Computed values

1. TiYB₄ (P6/mmm, hexagonal): r2SCAN meta-GGA average imaginary part of the interband relative permittivity (800–2500 nm) 7.1
2. Zr2IrPt3Si4 (P-4m2): r2SCAN meta-GGA average imaginary part of the interband relative permittivity (800–2500 nm) 20
3. Rh₇La₃As₄ (C2/m, monoclinic): r2SCAN meta-GGA average imaginary part of the interband relative permittivity (800–2500 nm) 32
4. SnZrScC (P6₃mc, hexagonal): r2SCAN meta-GGA average imaginary part of the interband relative permittivity (800–2500 nm) 32